When ordered Ga0.25Al0.75As0.25Sb0.75 (#160) is calculated with DFT (PBE), the bulk modulus is 51 GPa.
When ordered Sn0.25Ge0.125Si0.625 (#38) is calculated with GFN1-xTB (tight binding), the bulk modulus is 79 GPa.
When CoNi4Al5 (#123) is calculated with DFT (PBEsol), the bulk modulus is 177 GPa.
When ordered NbBr3.5Cl0.5 (#8) is calculated with PET-MAD-S 1.6+D3(BJ) (machine-learned potential), the bulk modulus is 17 GPa.
We ran PBE+D3(BJ) on TaSnS2Se2 (P3m1) and found that its bulk modulus is 42 GPa.
When HfMoAs4 (#8) is calculated with PET-MAD-S 1.6 (machine-learned potential), the bulk modulus is 106 GPa.
When ScTaB4 (Pmmm) is calculated with MACE-MPA-0 (machine-learned potential), the bulk modulus is 259 GPa.
When YInV2O8 (#82) is calculated with DFT (PBEsol), the bulk modulus is 157 GPa.
When MgHg3ZnTe5 (Imm2) is calculated with PET-OMat-S (machine-learned potential), the bulk modulus is 35 GPa.
When TiSiO4 (P2) is calculated with MACE-MPA-0 (machine-learned potential), the bulk modulus is 20 GPa.
When YGa2Sc9N12 (#12) is calculated with MACE-MPA-0+D3(BJ) (machine-learned potential), the bulk modulus is 208 GPa.
We ran PET-OMat-S (machine-learned potential) on Nb3CN2 (#71) and found that its bulk modulus is 277 GPa.
When ordered In0.2Al0.2Ga0.6Sb (#6) is calculated with PET-OMat-S (machine-learned potential), the bulk modulus is 41 GPa.
Experimentally, MgGeO3 (ilmenite, R-3) has a bulk modulus of 195 GPa (diamond-anvil powder XRD). When MgGeO3 (#12) is calculated with rigid-ion Morse (force field), the bulk modulus is 124 GPa.
When CdHgZnS3 (P3m1) is calculated with MACE-MPA-0 (machine-learned potential), the bulk modulus is 53 GPa.
When In3GaSb4 (P-43m) is calculated with PET-OMat-S+D3(BJ) (machine-learned potential), the bulk modulus is 44 GPa.
When SnGeSi4O12 (#5) is calculated with MACE-MPA-0 (machine-learned potential), the bulk modulus is 34 GPa.
When ordered CdS0.2Se0.4Te0.4 (#160) is calculated with Stillinger-Weber (force field), the bulk modulus is 49 GPa.
When ordered Zn0.25Cd0.75Se (#121) is calculated with PBE+D3(BJ), the bulk modulus is 32 GPa.
When Fe3NiSi2 (Amm2) is calculated with PET-OMat-S (machine-learned potential), the bulk modulus is 170 GPa.
When L12 Ni3Pd (#221) is calculated with DFT (PBEsol), the bulk modulus is 219 GPa.
We ran PET-OMAD-S (machine-learned potential) on ordered Na0.75Li0.25H2N (#5) and found that its bulk modulus is 14 GPa.
We ran PET-OMat-S (machine-learned potential) on In2PAs (R-3m) and found that its bulk modulus is 60 GPa.
When YGaO3 (#155) is calculated with MACE-MPA-0 (machine-learned potential), the bulk modulus is 158 GPa.